Compound & Symmetry & System & Method & Result \\
\hline
tetragonal PdRb2I2Br4 & I4/mmm, No. 139 & neutral iodine-on-bromine antisite defect, 36-atom cell, chemical potentials of the pure elements & GGA-PBEsol & defect formation energy 0.32 eV \\
monoclinic Sb2AsSe2 & C2/m, No. 12 & two-dimensional structure, 2L & r2SCAN+D3(BJ) & cleaving energy 0.54 J/m2 \\